1. trigonal TaSiGe (space group P3_112): r2SCAN density of states within about 0.4 eV of the Fermi level 0.286 states/eV per atom, shear modulus (Hill average) 134.6 GPa, Young's modulus (Hill average) 322.8 GPa, energy of mixing from TaSi2 and TaGe2 in the P6422 structure 26.21 meV/atom, Poisson's ratio (Hill average) 0.199, longitudinal speed of sound in a polycrystal 5.911 km/s
2. hexagonal BaCa3Pd (space group P6_3/mmc), (10-10)-oriented surface, 14.1 Å thick film: r2SCAN surface energy 0.4 J/m²
3. rhombohedral In3Al3PAs5 (space group R3): r2SCANh theoretical widest gap near the Fermi level 1.783 eV, theoretical gap between filled and empty levels 1.783 eV
4. orthorhombic TiCo2NiSi2 (space group Pmn2_1), (100)-oriented surface, 7.2 Å thick film: LDA density of states within about 0.2 eV of the Fermi level 0.777 states/eV per atom